Simulation summary

compound, space group, system, theory, result
wurtzite cadmium selenide, -, point defect Ru(i), DD-RSH-CAM, distance between Ru and its nearest neighbor Se in the +3 charge state 2.55 Å; distance between Ru and its nearest neighbor Se in the +2 charge state 2.69 Å; distance between Ru and its nearest neighbor Se in the +1 charge state 2.88 Å
monoclinic As2Se3, P21/c, interstitial Ru, DD-RSH-CAM, distance between Ru and its nearest neighbor Se in the +2 charge state 2.50 Å; distance between Ru and its nearest neighbor Se in the +1 charge state 2.50 Å; distance between Ru and its nearest neighbor Se in the 0 charge state 2.34 Å; distance between Ru and its nearest neighbor As in the -2 charge state 2.33 Å
zinc-blende ZnSe, F-43m, Ru on Zn's site, DFT-r2SCAN, distance between Ru and its nearest neighbor Se in the +2 charge state 2.39 Å; Ru dopant offset from the lattice site at q = +2 0.06 Å; distance between Ru and its nearest neighbor Se in the +1 charge state 2.42 Å; Ru dopant offset from the lattice site at q = +1 0.08 Å; distance between Ru and its nearest neighbor Se in the -1 charge state 2.52 Å; Ru dopant offset from the lattice site at q = -1 0.00 Å
2H-MoSe2, P63/mmc, interstitial Ru, DFT-HSE06, distance between Ru and its nearest neighbor Se in the +2 charge state 2.50 Å; distance between Ru and its nearest neighbor Se in the +1 charge state 2.36 Å; distance between Ru and its nearest neighbor Se in the 0 charge state 2.33 Å; distance between Ru and its nearest neighbor Se in the -1 charge state 2.31 Å; distance between Ru and its nearest neighbor Se in the -2 charge state 2.30 Å